First-principles data

1. ZrMnO₄ [No. 14], lattice fixed to that of TiMnO₄: PBEsol magnetic moment 0.00 μB/atom
2. GaSb₅Te₉ [No. 156]: rVV10 lowest optical phonon frequency at Γ (imaginary shown as negative) -27.12 1/cm
3. Ba₂YTaO₆ [No. 123]: PBEsol ΔHf -3.11 eV/atom
4. C₂HgN₂Se₂ [No. 12]: B1WC calculated band gap 2.90 eV
5. ScSbSeTe2 [R3m]: vdW-DF-cx (remark: doubtful: it includes the strain energy of another functional's geometry) ΔHf -0.83 eV/atom
6. GaAlSb₂ [No. 156]: HISS calculated lowest direct bandgap 1.159 eV, orientationally averaged effective hole mass (harmonic average) 0.174 m_e
7. TaMoSi₂C₄ [No. 156], P3m1 ordering, 40% unlike pairs: HSE06 (remark: doubtful: it includes the strain energy of another functional's geometry) total energy minus that of the P3m1 configuration in which 20% of pairs are unlike 112.4 meV per atom
8. In₅Ga₂Sb₇ [No. 160]: HSE06 calculated lowest direct bandgap 0.157 eV